Simulation summary

## orthorhombic Sm3Pd3Ga8 (123) (Immm)
r2SCAN results
remark: on (123), nearest to Ga
Ea(H2(g) dissociative adsorption, r2SCAN): 0.13 eV
r2SCAN E_act for H2_ads dissociation: 0.33 eV
r2SCAN saddle-point energy for H2 dissociation: 0.13 eV
E_ads(dissociated H2, adjacent fragments, r2SCAN): -0.85 eV

## AlZr3Ge2Te3 (Pmmn), (001) surface
r2SCAN results
remark: on (001), nearest to Te and Zr
Ea(H2(g) dissociative adsorption, r2SCAN): 1.83 eV
r2SCAN saddle-point energy for H2 dissociation: 1.83 eV
E_ads(dissociated H2, adjacent fragments, r2SCAN): 1.42 eV